With DFT-r2SCAN, we obtain for AgCuPO4 (space group I-4) a K0 of 74 GPa. Calculations on Mn2HfTaO8 (space group Cmmm) with r²SCAN+U yield a nearest-neighbour Mn–O distance of 1.94 Å, a nearest-neighbour Ta–O distance of 1.97 Å and a nearest-neighbour Hf–O distance of 2.06 Å. Calculations on Sc3Rh2Si4 (space group Pnma) with DFT-r2SCAN yield an atomic volume of 16.3 Å³ per atom. With r²SCAN+rVV10, we obtain for Mg3(TeO3)2Cl2 (space group C2/m) a Bader partial charge averaged over Mg sites of 1.76 e, a Bader partial charge averaged over Te sites of 2.34 e, a Bader partial charge averaged over Cl sites of -0.84 e and a Bader partial charge averaged over O sites of -1.38 e. With DFT-r2SCAN, we obtain for MnFeCo6 (space group Amm2) a smallest cobalt–cobalt separation d_min of 2.43 Å, a nearest-neighbour Fe–Co distance of 2.45 Å and a nearest-neighbour Mn–Co distance of 2.45 Å. With DFT-HSE06, we obtain for Na3CuSnSe4 (space group P2_1/c) a theoretical band gap Eg of 1.77 eV. Experimentally, Na3CuSnSe4 (phase not stated) has a band gap of 2.07 eV (single crystal). With r²SCAN+rVV10, we obtain for AuIn5Se8 (space group C2) a nearest-neighbour In–Se distance of 2.56 Å and a nearest-neighbour Au–Se distance of 2.58 Å. Calculations on Ta5Al3 (space group Cmmm) with DFT-r2SCAN yield a nearest-neighbour Ta–Al distance of 2.77 Å. Calculations on Ba4MgSn3O12 (space group Im-3m) with DFT-r2SCAN yield a wavelength at the reflectance minimum of 700 nm and a R at the reflectance dip of 2 %. With r²SCAN+rVV10, we obtain for NaLiTeSe3 (space group P2_1/m) a conduction-band density-of-states effective mass of 0.28 m_0, a NC (300 K) of 3.8e+18 cm⁻³, an E_CB2 − E_CB1 of 0.61 eV, a hole effective mass mh* of 1.2 m_0, a valence-band density-of-states effective mass of 5.3 m_0 and an effective density of states at the valence band edge at room temperature of 3.1e+20 cm⁻³. Calculations on CaAg2HgBr6 (space group R3) with r²SCAN+rVV10 shifted to the HSE06 gap yield a theoretical energy difference ΔE (absorption onset minus band gap) of 0.46 eV, a direct absorption onset at α = 10 μm⁻¹ of 3.37 eV, a linear absorption coefficient (direct transitions, 589 nm) of 0.00 per μm and a theoretical maximum power conversion efficiency of a 0.5 μm thick solar cell from direct absorption of 11.1 %. With DFT-r2SCAN, we obtain for LaMgAg2 (space group Amm2) a hyperbolic spectral bandwidth Δ(ħω) of 0.00 eV and an average interband ε₂ between 800 and 2500 nm of 38.